Ba2AcPuO6 [P21/c]; r²SCAN+U; formation energy: -3.30 eV per atom
hexagonal Ca3Rh(CN)3 [P6_3/m]; r2SCAN meta-GGA; formation energy: -0.72 eV per atom
orthorhombic Sc3MgRu [Pmma]; r2SCAN meta-GGA; formation energy: -0.27 eV per atom
tetragonal Ca8Zn3CoSi8O28 [P-4]; r²SCAN+U; formation energy: -3.06 eV per atom